{"compound": "amorphous In-Ga-O with In:Ga = 1:2", "system": "O atom (bonded to 3 Ga; to 2 Ga without the defect; 3.29 Å from the defect) at an O vacancy (charge +2; the missing O was bonded to 2 In and 2 Ga; nearest metals In at 2.1 Å, Ga at 2.4 Å, Ga at 2.5 Å, In at 2.5 Å and Ga at 3.6 Å)", "method": "r2SCAN meta-GGA", "remark": "such values missed their lab check; a learned potential made the glass", "quadrupole coupling C_Q of ¹⁷O [MHz]": 5.30, "field-gradient asymmetry η": 0.53}
{"compound": "amorphous indium gallium zinc oxide with an atomic ratio of In:Ga:Zn = 1:1:2", "system": "In atom (bonded to 5 O; 1.83 Å from the defect) at an O vacancy (charge 0; the missing O was bonded to 1 In, 1 Ga and 2 Zn; nearest metals Ga at 1.7 Å, Zn at 1.7 Å, In at 1.8 Å, Zn at 2.3 Å and In at 3.4 Å)", "method": "r2SCAN meta-GGA", "remark": "such values missed their lab check, which had only other elements; a learned potential made the glass; the sign means little, as η is near 1", "quadrupole coupling C_Q of ¹¹⁵In [MHz]": 194, "field-gradient asymmetry η": 0.93}
{"compound": "gas-phase electron-impact dissociative ionization e + TiBr3 → TiBr2⁺ + Br + 2e", "method": "CCSD(T)//ωB97X-D3(BJ)", "remark": "not checked against measurements", "thermochemical threshold energy at 0 K [eV]": 11.82}
{"compound": "α-cristobalite SiO2(101) with 4.9 single silanols per nm²", "system": "surface O atom (bonded to H and Si, and to Al of the adsorbate; 0.1 Å below the adsorbate-free surface's top heavy atom) beside the adsorbed product of the step O-H* + AlMe2(OiPr) → O-AlMe(OiPr)* + CH4, coverage 0.61 per nm²", "method": "r²SCAN+rVV10", "remark": "the product may have lower forms", "bond length O-H [Å]": 0.97, "bond length O-Si [Å]": 1.69, "bond length O-Al (to the adsorbate) [Å]": 1.99}
{"compound": "Si30C10O55H30 supercell representing OSG (SiCOH) with 1 terminal methyl per 3 Si", "system": "reaction Si-CH3 + H2O → Si-OH + CH4 of one molecule with one Si-CH3 bond, at one 1.83 Å bond picked for a low product, with the attacked Si bonded to 3 O and 1 C, and the leaving C to 3 H and 1 Si at angles of 109°, 112° and 113° to the bond", "method": "PBE0-D3(BJ) on r²SCAN+rVV10 geometries", "remark": "the same calculation in r2SCAN+rVV10 missed its lab check on reaction energies; the glass is a bond-switching model", "reaction energy (from the free gas and the empty glass, with the by-product removed to the gas, negative if favourable) [eV]": -1.30}
{"compound": "aqueous reaction between Si(NH2)3(N(CH3)2) and HF yielding CH3(NHCH3) plus SiF(NH2)3", "system": "undissociated molecules at 1 mol/L in pure water, no explicit solvent", "method": "LC-ωPBE-D3(BJ)/SMD//B3LYP-D4", "remark": "checked against only a few measurements; the continuum hydrates HF too weakly", "Gibbs energy of reaction at 25 °C [kJ/mol]": -110.7}
{"compound": "Mo(C6H6)(CO)2* fragmentation step giving Mo(CO)2* + C6H6* on an Mo(110) slab", "method": "r²SCAN+rVV10//rev-vdW-DF2", "remark": "the same calculation in rev-vdW-DF2 missed its lab check; a much lower path may exist; DFT didn't follow the whole path", "activation barrier from the adsorbed reactant [eV]": 2.33}
{"compound": "substitutional F on the O site in amorphous Ga-Zn-O (Ga:Zn = 1:2)", "system": "at an O site originally bonded to Zn at 1.95 Å, Zn at 1.97 Å, Zn at 2.00 Å, Zn at 2.02 Å, Fermi level at the conduction band minimum, against ½F2 and ½O2", "method": "HSE06 (relaxed in HSE06)", "remark": "a learned potential made the glass; not checked against measurements; one site in one model; includes a lasting rearrangement of the glass", "formation energy (charge -1) [eV]": 0.73}
{"compound": "HfO2(-111) in the monoclinic phase, hydroxylated, with 2.3 atop and 2.3 bridge-site OH per nm² and 1.5 OH per nm² exchanged for F", "system": "1.31 nm² cell", "method": "r²SCAN+rVV10", "remark": "from a provisional projection", "mean F-Hf ICOHP (added F bonded to 1 Hf) [eV]": -6.17, "mean F-Hf bond order ICOBI (added F bonded to 1 Hf)": 0.69}
{"compound": "gas-phase dissociation YCl3(SMe2) → YCl3 + Me2S", "method": "PBE0-D3(BJ)//ωB97X-D3(BJ)", "remark": "not checked against measurements", "bond dissociation energy at 0 K [eV]": 1.30}
{"compound": "initially bare wurtzite ZnO(10-10) with 0.7 × 10¹⁴ O cm⁻² replaced by S", "system": "reaction O(surface) + 1/2 S2(g) → S(surface) + 1/2 O2(g), 1.34 nm² cell", "method": "rev-vdW-DF2//r²SCAN+rVV10", "remark": "not checked against measurements", "mean reaction energy (from zero up to this coverage) [eV]": 0.51}
{"compound": "isolated neutral Li–Pd atom pair", "system": "lowest electronic state found", "method": "scalar-relativistic r²SCAN", "highest occupied orbital energy (0.8 Å apart) [eV]": -3.67, "highest occupied orbital energy (0.9 Å apart) [eV]": -3.65, "highest occupied orbital energy (1 Å apart) [eV]": -3.71, "highest occupied orbital energy (1.1 Å apart) [eV]": -3.82, "highest occupied orbital energy (1.2 Å apart) [eV]": -3.93, "highest occupied orbital energy (1.3 Å apart) [eV]": -4.02}